Calculated properties

[r²SCAN] Ge2 Pd1 Sc6 (No. 189): worst-axis ρ0λ = 76.7 ×10⁻¹⁶ Ω m², degree of transport spin polarisation = 27 %
[r²SCAN] C1 Ga1 Mo1 Ti1 (No. 187): worst-axis ρ0λ = 34.3 ×10⁻¹⁶ Ω m²